Simulation summary

[PBEsol] tetragonal In5AgMg4 (P4/mmm), (110) surface plane, slab thickness = 6.8 Å: γ_surf = 0.68 J/m2
[r²SCAN] ZrNb3Al2C2 (P3m1), (11-20) surface, 7.8 Å film: γ_surf = 2.49 J/m2
[HSE12s] hexagonal CrV5 (P63/mmc), (10-10) surface plane, slab thickness = 12.8 Å (remark: doubtful: it includes the strain energy of another functional's geometry): γ_surf = 2.94 J/m2
[LDA] cubic lithium magnesium nitride (LiMgN) (F-43m), (110) surface plane, slab thickness = 8.8 Å: γ_surf = 1.60 J/m2
[rev-vdW-DF2] Ag3In2Sn2 (C2/m), (001) surface, 9.6 Å film (remark: doubtful: it includes the strain energy of another functional's geometry): γ_surf = 0.51 J/m2
[rMS-RPBEl] MgCd2Te3 (Cc), (010) surface, 20.6 Å film (remark: doubtful: it includes the strain energy of another functional's geometry): γ_surf = 0.21 J/m2
[HSE06] Sr5MgIn4 (P4/mmm), (110) surface, 11.4 Å film (remark: doubtful: it includes the strain energy of another functional's geometry): γ_surf = 0.54 J/m2
[r2SCAN+SOC] rhombohedral Au2GeSb (R-3m), (11-20) surface plane, slab thickness = 7.9 Å (remark: doubtful: it includes the strain energy of another functional's geometry): γ_surf = 0.64 J/m2